First-principles data

Compound	Symmetry	Case	Functional	Mean nearest-neighbour distance [Å]	Distance between the top and bottom atomic planes of the slab [Å]	Minimum nearest-neighbour distance [Å]
ZrPdSb	Pnma	(001) surface plane, 7.9 Å film	DFT-r2SCAN	2.737	6.487	2.661